Calculated properties

* BP (F-43m) with 3.12% of the B atoms replaced by C (1.3×10²¹ cm⁻³), without spin-orbit coupling, periodic arrangement of neutral dopant atoms, undoped bulk r2SCAN cell dimensions: LAK on r2SCAN geometries (remark: not checked against measurements) unfolded spectral weight at the Fermi wave vector k_F 60 %, C-projected weight of the band at E_F 7.7 %, pre-doping band weight on the replaced atom at E_F 1.2 %
* hexagonal WSe₂ (2H, P63/mmc) with 6.25% Br occupancy of the Se site (2.0×10²¹ Br atoms/cm³), layered bulk, periodic dopants (q = 0), undoped r2SCAN+rVV10 cell, w/o SOC: r2SCAN on r2SCAN+rVV10 geometries (remark: not checked against measurements; the band is ill-defined at some k-points) unfolded spectral weight at the Fermi wave vector k_F 70 %, Br-projected weight of the band at E_F 4.1 %, pre-doping band weight on the replaced atom at E_F 2.3 %